Relaxed structures from a DFT study of Si on P's site at the Al core of the 30° Shockley partial in AlP (F-43m)

They can include metastable forms and reference structures, such as a clean host or a free molecule. Learned potentials proposed many of the starting structures, and made any amorphous part.

The defect in the dipole's cell (Al288P287Si, charge -1), relaxed in r2SCAN:
576
Lattice="20.7067 -18.9869 0.9243 19.6401 18.9869 -0.847 0 0 15.4947" pbc="T T T"
P 12.072 9.072 -0.357
Al 27.743 9.867 -0.305
P 16.601 5.921 -0.199
P 23.321 5.913 -0.172
Al 18.843 6.705 -0.168
Al 25.551 6.699 -0.226
P 18.816 9.074 -0.181
P 25.519 9.07 -0.228
Al 14.32 9.869 -0.245
Al 21.053 9.859 -0.177
P 14.348 12.241 -0.222
Al 23.286 13.018 -0.172
Al 23.392 3.542 -0.118
Al 16.669 3.556 -0.135
P 21.056 12.231 -0.142
Al 16.594 13.029 -0.146
P 16.674 15.4 -0.053
P 23.312 15.39 -0.097
Al 14.695 0.401 0.037
Al 21.282 0.383 0.024
Al 18.916 16.206 -0.036
P 12.532 -0.446 0.127
Al 25.937 -2.761 0.213
Al 12.556 -2.821 0.273
Al 10.36 -6.082 0.45
Al 30.552 -5.859 0.449
P 30.562 -3.469 0.38
P 10.397 -3.755 0.454
P 8.102 -6.762 0.572
Al 5.884 -2.794 0.684
Al 32.831 -2.727 0.791
P 5.935 -0.41 0.818
Al 3.777 0.43 0.924
P 39.818 -0.405 1.03
Al 37.594 0.393 1.094
P 33.011 -0.365 1.18
P 4.09 2.785 1.161
Al 6.364 3.557 1.225
P 6.422 5.927 1.325
Al 33.314 3.614 1.42
P 33.351 5.979 1.458
Al 8.684 6.693 1.498
P 9.256 -0.594 1.614
P 11.031 2.713 1.608
P 31.087 2.92 1.57
Al 28.885 6.756 1.599
P 28.869 9.118 1.617
Al 10.947 9.903 1.552
Al 13.272 3.545 1.722
P 13.219 5.913 1.65
P 26.67 5.933 1.708
Al 15.466 6.706 1.726
P 15.451 9.077 1.704
Al 24.403 9.856 1.716
P 24.398 12.226 1.748
P 29.002 -0.416 1.847
P 17.796 2.758 1.823
P 24.509 2.759 1.826
Al 20.034 3.545 1.833
Al 26.731 3.559 1.762
P 19.966 5.914 1.775
Al 22.202 6.7 1.765
P 22.172 9.071 1.756
Al 17.695 9.864 1.755
P 17.712 12.236 1.791
Al 19.95 13.028 1.806
Al 24.646 0.387 1.932
P 20.01 15.401 1.893
Al 22.242 16.206 1.868
P 15.72 -0.402 2.027
P 22.418 -0.406 1.966
Al 11.361 0.385 1.982
Al 17.943 0.393 1.979
P 18.097 -16.216 2.132
Al 20.326 -15.417 2.092
P 20.321 -3.561 2.104
Al 15.851 -2.771 2.132
Al 22.557 -2.773 2.107
P 20.394 -13.043 2.168
Al 22.634 -12.252 2.175
Al 15.938 -12.239 2.227
P 22.658 -9.88 2.201
Al 18.174 -9.087 2.205
Al 24.904 -9.091 2.242
P 18.152 -6.716 2.189
P 24.895 -6.719 2.213
Al 20.388 -5.93 2.17
P 13.633 -3.574 2.231
P 27.094 -3.553 2.188
Al 29.344 -2.734 2.232
Al 31.066 0.64 2.168
P 15.942 -9.87 2.251
Al 13.676 -5.946 2.27
Al 27.145 -5.922 2.277
Al 9.227 -2.899 2.305
P 29.412 -9.907 2.379
Al 11.469 -9.113 2.379
P 11.455 -6.749 2.411
P 31.671 -6.698 2.426
Al 6.984 -5.981 2.519
Al 33.93 -5.935 2.629
P 7.002 -3.615 2.57
Al 7.246 0.398 2.626
P 33.986 -3.562 2.719
Al 36.252 -2.783 2.809
P 2.754 -0.405 2.872
Al 0.54 0.404 2.929
P 36.468 -0.413 3.007
Al 34.242 0.36 3.105
P 7.545 2.719 3.146
P 34.393 2.756 3.322
Al 32.238 6.742 3.415
Al 9.827 3.465 3.48
Al 30.032 3.674 3.542
P 9.821 5.858 3.463
P 29.992 6.028 3.531
P 12.069 9.078 3.512
Al 12.067 6.694 3.564
Al 25.552 6.716 3.646
P 25.524 9.086 3.645
Al 14.319 9.872 3.629
Al 27.752 9.882 3.566
P 14.408 2.748 3.696
P 27.851 2.761 3.686
Al 16.658 3.542 3.744
P 16.597 5.911 3.676
P 23.324 5.92 3.7
Al 18.84 6.7 3.707
P 18.82 9.071 3.693
Al 21.057 9.862 3.697
P 14.34 12.247 3.656
P 21.07 12.236 3.731
Al 16.588 13.03 3.729
Al 23.303 13.029 3.701
Al 27.964 0.369 3.816
P 21.16 2.757 3.779
Al 23.388 3.548 3.754
P 16.647 15.402 3.822
P 23.365 15.407 3.773
Al 18.892 16.203 3.838
P 19.082 -0.405 3.909
P 25.736 -0.405 3.898
Al 14.54 0.39 3.932
Al 21.301 0.389 3.89
P 21.436 -16.209 4.024
Al 23.681 -15.411 4.031
Al 19.199 -2.773 4.031
P 12.279 -0.411 4.048
Al 16.973 -15.427 4.081
P 17.04 -13.047 4.149
P 23.754 -13.04 4.115
Al 19.273 -12.254 4.112
P 19.291 -9.879 4.139
Al 21.53 -9.09 4.135
P 21.513 -6.718 4.115
Al 17.033 -5.935 4.127
Al 23.758 -5.932 4.138
P 16.975 -3.566 4.065
P 23.696 -3.563 4.062
Al 25.941 -2.767 4.094
Al 26.004 -12.251 4.177
P 26.038 -9.875 4.192
Al 14.827 -9.095 4.199
P 14.806 -6.727 4.19
P 28.301 -6.696 4.241
P 30.576 -3.46 4.227
Al 12.493 -2.777 4.152
P 12.601 -9.886 4.286
Al 28.291 -9.081 4.293
Al 10.307 -5.921 4.332
Al 30.552 -5.858 4.331
P 10.259 -3.512 4.343
P 8.095 -6.737 4.445
Al 5.962 -2.791 4.552
P 6.231 -0.415 4.643
Al 32.867 -2.755 4.664
Al 3.964 0.397 4.77
Al 31.124 0.64 4.763
P 39.75 -0.407 4.913
Al 37.531 0.394 4.983
P 4.123 2.766 5.026
P 33.194 -0.429 5.077
Al 6.385 3.545 5.082
P 6.431 5.92 5.187
Al 33.336 3.615 5.285
P 33.359 5.98 5.334
Al 8.688 6.693 5.366
Al 10.946 9.905 5.426
P 10.986 2.682 5.507
P 31.128 2.9 5.458
P 13.207 5.893 5.522
Al 28.879 6.763 5.482
P 28.867 9.123 5.491
Al 13.248 3.519 5.603
Al 26.721 3.56 5.607
P 19.968 5.914 5.65
P 26.666 5.935 5.574
Al 15.457 6.696 5.598
Al 22.203 6.699 5.639
P 15.448 9.069 5.573
P 22.171 9.069 5.631
Al 17.693 9.86 5.626
Al 24.402 9.853 5.593
P 24.393 12.221 5.628
P 29.177 -0.354 5.747
P 17.802 2.758 5.695
P 24.5 2.759 5.693
Al 20.038 3.545 5.708
P 17.715 12.232 5.658
Al 19.952 13.027 5.674
P 20.018 15.4 5.748
Al 22.249 16.21 5.722
P 15.738 -0.408 5.839
P 22.396 -0.409 5.846
Al 17.956 0.392 5.823
Al 24.615 0.387 5.815
P 18.08 -16.216 6.005
Al 20.313 -15.416 5.967
P 20.389 -13.042 6.042
Al 22.628 -12.245 6.05
Al 20.386 -5.931 6.047
P 20.318 -3.562 5.98
Al 15.852 -2.776 5.99
Al 22.553 -2.776 5.979
Al 15.943 -12.237 6.101
P 15.943 -9.868 6.13
P 22.658 -9.873 6.075
Al 18.175 -9.086 6.082
Al 24.906 -9.084 6.12
P 18.15 -6.716 6.068
P 24.903 -6.711 6.088
Al 13.68 -5.952 6.127
P 13.635 -3.582 6.064
P 27.118 -3.533 6.056
Al 29.374 -2.7 6.096
Al 11.236 0.374 6.067
Al 11.468 -9.116 6.22
P 11.457 -6.754 6.215
Al 27.154 -5.908 6.158
P 29.413 -9.908 6.252
P 31.667 -6.695 6.302
Al 6.979 -5.992 6.406
Al 9.198 -2.893 6.407
Al 33.925 -5.932 6.516
P 6.979 -3.63 6.485
P 33.972 -3.561 6.622
Al 36.237 -2.778 6.696
P 2.777 -0.398 6.673
Al 7.121 0.418 6.715
Al 0.556 0.404 6.754
P 36.428 -0.406 6.921
Al 34.2 0.406 7.049
P 7.506 2.753 7.042
P 9.208 -0.585 7.087
P 34.395 2.783 7.207
P 9.813 5.868 7.338
Al 32.232 6.753 7.286
Al 9.803 3.483 7.368
Al 30.011 3.628 7.398
P 29.998 5.996 7.396
Al 12.065 6.691 7.433
P 12.073 9.068 7.377
Al 27.742 9.867 7.444
P 27.818 2.794 7.544
P 16.601 5.921 7.549
Al 25.551 6.699 7.523
P 25.519 9.07 7.52
Al 14.32 9.868 7.5
P 14.35 12.239 7.527
Al 27.977 0.429 7.628
P 14.431 2.755 7.566
Al 23.392 3.542 7.631
Al 16.669 3.556 7.614
P 23.321 5.913 7.576
Al 18.843 6.705 7.58
P 18.816 9.074 7.567
Al 21.053 9.86 7.571
P 21.056 12.231 7.606
Al 16.596 13.029 7.598
Al 23.286 13.018 7.576
P 25.758 -0.397 7.74
P 21.16 2.753 7.656
P 16.682 15.399 7.678
P 23.312 15.39 7.65
Al 18.92 16.205 7.702
P 19.051 -0.402 7.791
Al 14.695 0.401 7.785
Al 21.282 0.383 7.773
P 21.441 -16.21 7.886
Al 23.688 -15.413 7.89
P 16.96 -3.559 7.941
P 23.695 -3.56 7.927
Al 19.19 -2.77 7.906
P 12.533 -0.446 7.875
Al 16.979 -15.421 7.962
P 17.043 -13.044 8.025
P 23.756 -13.042 7.979
Al 19.274 -12.252 7.988
Al 26.009 -12.261 8.045
P 19.293 -9.879 8.013
Al 21.531 -9.089 8.01
P 21.516 -6.718 7.988
Al 17.023 -5.931 8.003
Al 23.76 -5.929 8.012
Al 12.556 -2.821 8.021
Al 25.94 -2.763 7.959
P 26.038 -9.884 8.064
Al 14.816 -9.089 8.074
P 14.791 -6.717 8.067
P 28.299 -6.701 8.117
P 30.554 -3.464 8.079
P 12.582 -9.863 8.159
Al 28.29 -9.084 8.169
Al 10.36 -6.082 8.198
Al 30.548 -5.855 8.215
P 10.397 -3.755 8.203
P 8.102 -6.762 8.32
Al 5.885 -2.794 8.432
Al 32.822 -2.731 8.564
P 5.935 -0.41 8.565
Al 3.777 0.429 8.671
P 39.815 -0.405 8.774
Al 37.589 0.392 8.84
P 33.004 -0.37 8.938
P 4.089 2.783 8.908
Al 6.364 3.554 8.972
P 6.421 5.923 9.072
Al 33.311 3.61 9.166
P 33.351 5.976 9.203
Al 8.682 6.691 9.245
P 31.088 2.909 9.322
Al 28.886 6.755 9.348
Al 10.951 9.894 9.29
P 9.255 -0.594 9.361
P 11.031 2.713 9.355
P 13.217 5.915 9.395
P 28.87 9.117 9.364
Al 13.271 3.547 9.469
Al 26.735 3.551 9.508
P 19.966 5.914 9.524
P 26.672 5.928 9.453
Al 15.464 6.708 9.473
Al 22.202 6.7 9.513
P 15.449 9.078 9.451
P 22.171 9.071 9.504
Al 17.692 9.866 9.502
Al 24.403 9.855 9.465
P 17.71 12.238 9.538
P 24.398 12.226 9.496
P 28.982 -0.401 9.569
P 17.797 2.758 9.572
P 24.511 2.756 9.571
Al 20.035 3.545 9.582
Al 19.948 13.029 9.553
P 20.008 15.402 9.637
Al 22.24 16.205 9.614
P 22.423 -0.407 9.712
Al 11.36 0.385 9.73
Al 17.944 0.393 9.728
Al 24.652 0.383 9.68
Al 20.325 -15.418 9.838
P 20.325 -3.561 9.849
P 15.721 -0.401 9.775
P 18.095 -16.217 9.877
P 20.392 -13.045 9.915
Al 22.632 -12.254 9.922
P 22.656 -9.882 9.948
P 18.152 -6.717 9.935
Al 20.388 -5.93 9.918
P 27.079 -3.552 9.915
Al 15.852 -2.77 9.88
Al 22.564 -2.775 9.852
Al 31.05 0.624 9.929
Al 15.937 -12.241 9.974
P 15.942 -9.87 9.998
Al 18.174 -9.087 9.953
Al 24.902 -9.092 9.991
P 24.894 -6.722 9.961
Al 13.676 -5.946 10.018
Al 27.145 -5.918 10.035
P 13.634 -3.574 9.979
Al 29.337 -2.72 9.968
P 29.411 -9.914 10.128
Al 11.469 -9.113 10.127
Al 9.226 -2.899 10.053
P 11.455 -6.749 10.158
P 31.677 -6.725 10.164
Al 6.983 -5.981 10.267
P 7.001 -3.615 10.319
Al 33.922 -5.928 10.377
Al 7.245 0.397 10.374
P 34.02 -3.562 10.461
Al 36.266 -2.788 10.543
P 2.752 -0.405 10.618
Al 0.537 0.402 10.674
P 36.472 -0.415 10.752
Al 34.247 0.367 10.859
P 7.545 2.717 10.893
P 34.397 2.763 11.065
Al 9.826 3.465 11.228
P 9.82 5.856 11.211
Al 32.238 6.74 11.162
Al 30.033 3.668 11.292
P 29.993 6.024 11.278
Al 12.066 6.695 11.311
P 12.067 9.075 11.259
Al 27.752 9.881 11.314
P 14.407 2.751 11.444
P 27.851 2.76 11.434
P 16.595 5.913 11.424
P 23.326 5.917 11.448
Al 25.555 6.711 11.393
P 18.817 9.073 11.44
P 25.525 9.082 11.392
Al 14.314 9.875 11.377
Al 21.055 9.863 11.445
P 14.337 12.248 11.403
Al 23.301 13.029 11.449
P 21.163 2.755 11.527
Al 16.657 3.544 11.491
Al 23.392 3.545 11.501
Al 18.839 6.702 11.455
P 21.068 12.237 11.479
Al 16.583 13.033 11.476
P 23.361 15.407 11.522
P 25.742 -0.407 11.646
Al 21.306 0.386 11.638
Al 27.974 0.366 11.566
P 16.651 15.404 11.569
Al 18.892 16.203 11.585
P 19.086 -0.405 11.657
Al 14.54 0.392 11.679
P 21.434 -16.211 11.77
Al 16.975 -15.424 11.827
Al 23.678 -15.415 11.778
P 16.979 -3.566 11.812
P 23.698 -3.563 11.809
Al 19.205 -2.773 11.778
Al 25.949 -2.772 11.838
P 12.279 -0.41 11.795
P 17.041 -13.045 11.896
P 23.75 -13.045 11.862
Al 19.273 -12.253 11.859
Al 25.999 -12.259 11.924
P 19.29 -9.878 11.887
P 26.029 -9.888 11.939
Al 14.827 -9.095 11.947
Al 21.529 -9.09 11.882
P 14.807 -6.727 11.938
P 21.513 -6.719 11.862
Al 17.034 -5.935 11.875
Al 23.759 -5.933 11.885
Si 30.589 -3.435 11.947
Al 12.493 -2.776 11.9
P 12.602 -9.887 12.033
Al 28.28 -9.087 12.039
P 28.296 -6.719 11.985
Al 10.307 -5.921 12.079
Al 30.553 -5.847 12.07
P 10.259 -3.513 12.091
P 8.095 -6.737 12.193
Al 5.959 -2.791 12.3
Al 32.873 -2.74 12.411
P 6.229 -0.415 12.391
Al 3.962 0.396 12.517
Al 31.127 0.612 12.525
P 39.753 -0.407 12.66
Al 37.534 0.394 12.728
P 33.223 -0.405 12.834
P 4.122 2.765 12.774
Al 6.384 3.543 12.829
P 6.43 5.917 12.934
Al 33.335 3.612 13.031
P 33.36 5.979 13.081
Al 8.687 6.692 13.113
P 31.129 2.888 13.203
Al 28.88 6.763 13.228
P 28.867 9.123 13.238
Al 10.949 9.9 13.18
P 10.985 2.683 13.255
P 13.205 5.897 13.273
P 26.668 5.931 13.323
Al 15.456 6.698 13.346
P 15.446 9.071 13.321
Al 24.402 9.851 13.339
P 17.802 2.758 13.442
P 24.503 2.757 13.442
Al 13.247 3.522 13.352
Al 26.726 3.555 13.358
P 19.968 5.914 13.396
Al 22.203 6.698 13.385
P 22.17 9.069 13.377
Al 17.69 9.862 13.374
P 17.711 12.234 13.407
P 24.393 12.22 13.375
Al 19.949 13.028 13.422
P 29.164 -0.34 13.516
Al 20.039 3.544 13.454
P 20.012 15.402 13.501
Al 22.245 16.21 13.472
P 15.739 -0.408 13.586
P 22.402 -0.41 13.596
Al 17.957 0.392 13.569
Al 24.624 0.384 13.563
Al 20.313 -15.416 13.714
P 20.322 -3.562 13.729
Al 15.853 -2.776 13.736
Al 22.56 -2.777 13.727
P 18.08 -16.215 13.752
P 20.388 -13.042 13.789
Al 15.943 -12.237 13.848
Al 22.628 -12.246 13.797
P 22.657 -9.875 13.822
Al 18.175 -9.086 13.829
P 18.151 -6.716 13.815
P 24.902 -6.712 13.835
Al 20.387 -5.931 13.794
P 13.636 -3.582 13.81
P 27.097 -3.531 13.819
Al 29.365 -2.702 13.842
Al 11.236 0.375 13.814
P 15.944 -9.867 13.878
Al 24.904 -9.084 13.864
Al 13.68 -5.952 13.874
Al 27.156 -5.904 13.89
P 29.413 -9.913 13.997
Al 11.469 -9.117 13.967
P 11.458 -6.755 13.963
P 31.672 -6.717 14.05
Al 6.978 -5.992 14.153
P 6.978 -3.63 14.232
Al 9.198 -2.893 14.154
Al 33.917 -5.927 14.26
P 33.997 -3.556 14.369
Al 36.246 -2.778 14.449
P 2.777 -0.398 14.422
Al 0.556 0.404 14.502
Al 7.12 0.419 14.463
P 36.441 -0.404 14.672
P 9.207 -0.584 14.833
Al 34.22 0.425 14.79
P 7.506 2.753 14.79
P 34.402 2.797 14.958
Al 32.233 6.752 15.032
Al 9.803 3.483 15.116
Al 30.011 3.629 15.135
P 9.813 5.869 15.087
P 29.998 5.996 15.142
Al 12.065 6.693 15.188
P 14.431 2.755 15.313
P 27.818 2.796 15.305
Al 27.982 0.429 15.386
P 21.16 2.753 15.403
P 19.051 -0.402 15.537
P 25.762 -0.395 15.498
P 21.441 -16.21 15.634
Al 23.688 -15.413 15.638
Al 16.985 -15.416 15.71
P 23.756 -13.042 15.726
Al 19.276 -12.25 15.735
P 21.517 -6.717 15.736
Al 17.023 -5.93 15.75
P 16.96 -3.559 15.687
P 23.693 -3.559 15.687
Al 19.19 -2.77 15.652
P 17.046 -13.039 15.773
Al 26.009 -12.261 15.79
P 19.295 -9.877 15.761
P 26.038 -9.883 15.81
Al 14.816 -9.089 15.821
Al 21.532 -9.088 15.757
P 14.791 -6.717 15.815
Al 23.761 -5.928 15.756
P 12.583 -9.863 15.907
Al 28.291 -9.083 15.909
P 28.299 -6.699 15.858
